crystal  space group  functional  total magnetic moment per atom [μB per atom]
PdSeTa8  P4/nmm  r2SCAN+rVV10  0.0
NpB12  Fm-3m  DFT-r2SCAN  0.3
Al3Cu2Lu3Ni  P-62m  DFT-r2SCAN  0.0
TlNp2O6  P4/nmm  DFT-r2SCAN  0.0
orthorhombic sodium hydroxide  -  r2SCAN+rVV10  0.0
CeIn3Mg2Zn  Fmm2  DFT-PBE  0.0
AuBaSb2Zn  I-4m2  r2SCAN+rVV10  0.0
Cu3Mn4Ni3Si2  P-6m2  DFT-r2SCAN  0.0
C3H2S3  P1  rev-vdW-DF2  0.0
MgCo7  Im-3m  DFT-r2SCAN  1.6
Br6Cs2RbTl  Fm-3m  HSEsol  0.0
Al3LiN2O2  P-3m1  DFT-r2SCAN  0.0